Formula  Space group  Method  me* (DOS) [m_e]  Electron effective density of states (Nc) at 300 K [cm^-3]  gap to the next-higher conduction band [eV]  Hole effective mass [m_e]  Hole density-of-states effective mass [m_e]  Effective density of states at the valence band edge at 300 K [cm^-3]
C6H11N2O4P  #20  r²SCAN+rVV10  4.7  2.6e+20  0.00  14  19  2.1e+21
I1 Na1 Ni1 O6  #149  DFT (r2SCAN)  6.4  4.1e+20  0.29  6.2  8.4  6.1e+20